DFT results

H-terminated Si(111) (one H per top-layer Si atom), surface Si atom (bonded to 3 Si, and to Si of the adsorbate; 0.1 Å above the adsorbate-free surface's top heavy atom) beside the adsorbed product of the step Si-H* + SiMe3(NMe2) → Si-SiMe3* + HNMe2, adsorption density 0.87 nm⁻²
functional: PBEsol ΔSCF on r2SCAN+rVV10 geometries
remark: its lab check passed, but had no case like this; the product may have lower forms
binding energy Eb of the silicon 2p3/2 level with respect to the vacuum level of the surface without adsorbates (calibrated to one measured line): 104.05 eV
Si 2p3/2 chemical shift referenced to the substrate's own Si 2p3/2 line: -0.08 eV

silylated SiO2 (α-cristobalite, (101) face) with 2.4 –OSi(CH₃)₃ and 2.4 residual OH per nm², surface Si atom (bonded to O and 2 C, and to O of the adsorbate; 1.4 Å below the adsorbate-free surface's top heavy atom) beside reacted RuO4 (turned into CH3O4Ru (with CH3 from the slab, on Si)), adsorption density 0.61 nm⁻²
functional: r2SCAN ΔSCF on r2SCAN+rVV10 geometries
remark: its lab check passed, but had no case like this; one of several forms of this termination; other products may be lower
binding energy Eb of the silicon 2p3/2 level with respect to the vacuum level of the surface without adsorbates (calibrated to one measured line): 106.47 eV
Si 2p3/2 chemical shift referenced to the substrate's own Si 2p3/2 line: -1.37 eV
Si 2p3/2 initial-state shift vs. the substrate line: -1.02 eV
screening component of the substrate-referenced silicon 2p3/2 binding-energy shift: -0.35 eV